Computed values

| Compound | Case | Theory | Remark | (+3/+1) charge transition level above the VBM of In$_{0.5}$Ga$_{0.5}$As [eV] | (+1/-2) charge transition level above the VBM of In$_{0.5}$Ga$_{0.5}$As [eV] |
|---|---|---|---|---|---|
| an In vacancy near the interface of Al2O3 on cation-terminated In0.5Ga0.5As(001) | 9.3 Å into the In0.5Ga0.5As from interface 2, the lower cation-terminated (001) face of In0.5Ga0.5As against Al2O3, at a site bonded to 4 As | HISS | one site in one model; the defect moves or rebonds away from this site; the same calculation in HSE06 missed its lab check | 0.30 | 0.56 |